Simulation summary

At the hybrid DFT (HSE06) level, a pair made of Be on the Al site and Zn on the Al site in AlN (charge +1, spin 3/2, about Cs symmetry, nucleus: Al with 4 N at 1.87 to 1.90 Å, 1.89 Å from the atom with the most spin, mean of 2 alike) (remark: a lower, rearranged state exists; a state with opposed spins is lower; the ground state is unsure; the isotropic part lacks core polarization) shows an aluminum-27 A-tensor principal value closest to zero of -8.36 MHz, a ²⁷Al principal hyperfine constant A_ii (middle in magnitude) of -9.40 MHz and a principal ²⁷Al hyperfine coupling of largest magnitude of -9.56 MHz.